We ran HSE on zinc tin diphosphide (P-4m2, no. 115) and found that its theoretical direct band gap is 1.159 eV. When ZnSnP2 (I-42d) is measured, the band gap is 1.62 eV.
We ran PBE+U on Mn2Os2O7 (Fd-3m, no. 227) and found that its maximum spin magnetic moment on a single atom is 4.610 μ_B.
When a two-dimensional (2D) nanosheet of ReMoS2Se2 (in-plane strain: +0.5%, biaxial) is calculated with LDA, the D(E) averaged from about 0.2 eV below to about 0.2 eV above E_F is 0.533 states/eV per atom.
We ran MACE-MPA-0 (machine-learned potential) on SrFe2HfO6 (R3, no. 146) and found that its bulk modulus K is 138 GPa.
We ran GGA-PBEsol on barium dichloride (Pnma, no. 62) ((100) in-plane biaxial strain of -0.75%) and found that its electron effective mass m* is 0.69 mₑ.
When MnFePt (P3m1) is calculated with r²SCAN, the D(E) averaged from about 0.2 eV below to about 0.2 eV above E_F is 1.264 states/eV per atom and the average Fermi velocity is 3.294 10⁵ m/s.
When W7Re (C2/m, no. 12) is calculated with SevenNet-0 (machine-learned potential) (remark: without LO-TO splitting), the maximum zone-center phonon frequency (no LO-TO splitting) is 134 cm⁻¹.
When Nb6SiC2N3 (Amm2, no. 38) (+0.8% uniaxial strain parallel to [001]) is calculated with r²SCAN, the distance from carbon to the furthest atom in its first coordination sphere is 2.292 Å and the mean ε_trans is -0.190 %.